formula	symmetry	case	theory	avg. 1NN radial relaxation around the defect (+ outward, − inward) [angstrom]	largest displacement of a host atom [angstrom]
caesium aluminate	Fd-3m	neutral Al monovacancy, 32-atom cell	PBE	0.253	0.853
Li4NF	I41/a	neutral N monovacancy, 24-atom cell	PBEsol	0.160	0.339
MoSeTe	P-6m2	neutral Mo-on-Te antisite, 24-atom cell	rev-vdW-DF2	-0.128	0.129
defect chalcopyrite CdIn2Te4	I-4	neutral In-on-Cd antisite, 35-atom cell	PBEsol	0.023	0.043
ordered W0.5Mo0.5Ge0.5Si1.5	P4mm	neutral Mo monovacancy, 24-atom cell	PBE	-0.035	0.083
indium gallium aluminum phosphide (InGaAlP3)	P3m1	neutral Ga-on-In antisite defect (site 2 of 2), 36-atom cell	PBE	-0.138	0.165
barium scandium tantalum oxide (Ba2ScTaO6)	P4/mmm	neutral Sc-on-Ba antisite defect, 30-atom cell	PBE	-0.060	0.384
PbF4	I4/mmm	neutral F vacancy (2-fold site), 25-atom cell	PBE+D3(BJ)	0.148	0.148
tungsten molybdenum nitride (W6MoN7)	Cm	neutral N monovacancy (site 4 of 7), 42-atom cell	PBE	-0.034	0.101
silver indium ditelluride	R3m	neutral In monovacancy, 28-atom cell	PBE	-0.162	0.343
GaAl4P3As2	Cm	neutral As vacancy (next to 1 Al and 3 Ga), 30-atom cell	PBEsol	-0.296	0.368
ordered Sn0.2Si0.3Ge0.5	Cm	neutral Sn-on-Ge antisite defect (site 3 of 3), 30-atom cell	PBEsol	0.135	0.144